Computed values

crystal, space group, system, theory, remark, result
α-quartz SiO2, P3221, "B on Si's site next to N on O's site, charge +1, spin 1/2, about C1 symmetry, nucleus: O with 2 Si at 1.59 to 1.62 Å, 3.57 Å from the atom with the most spin", PBEsol on HSE06 geometries, -, isotropic ¹⁷O hyperfine coupling a -1.67 MHz; axial ¹⁷O hyperfine coupling b (A∥ = a + 2b) -4.53 MHz; quadrupole coupling eQVzz/h of ¹⁷O -4.97 MHz; net spin on the atom (in its Voronoi cell) 0.025 electrons
m-hafnium oxide, -, "nearest-neighbor F_O–F_O pair, charge -1, spin 1/2, on the O site with 3 Hf at a mean 2.08 Å and the O site with 3 Hf at a mean 2.08 Å, about C1 symmetry, nucleus: O with 4 Hf at 2.13 to 2.19 Å, 2.18 Å from the atom with the most spin", PBEsol on HSE06 geometries, -, isotropic ¹⁷O hyperfine coupling a -3.14 MHz; axial ¹⁷O hyperfine coupling b (A∥ = a + 2b) -5.60 MHz; net spin on the atom (in its Voronoi cell) 0.079 electrons
wurtzite ZnO, P63mc, "Cu on Zn's site next to a vacancy of Zn, charge +1, spin 2, about C1 symmetry, nucleus: O with 1 Cu at 1.90 Å and 3 Zn at 2.01 to 2.03 Å, 1.9 Å from the atom with the most spin, mean of 2 alike", r2SCAN on HSE06 geometries, the ground state is unsure; sensitive to the k-mesh; in a test radical the isotropic part was over 25% off the all-electron value, isotropic ¹⁷O hyperfine coupling a -13.8 MHz; axial ¹⁷O hyperfine coupling b (A∥ = a + 2b) -7.86 MHz
α-Al2O3, R-3c, "vacancy of O next to a vacancy of O, charge +1, spin 1/2, about Ci symmetry, nucleus: O with 4 Al at 1.84 to 1.98 Å, 1.84 Å from the atom with the most spin, mean of 2 alike", r2SCAN on HSE06 geometries, in a test radical the isotropic part was over 25% off the all-electron value, isotropic ¹⁷O hyperfine coupling a -9.63 MHz; axial ¹⁷O hyperfine coupling b (A∥ = a + 2b) -2.23 MHz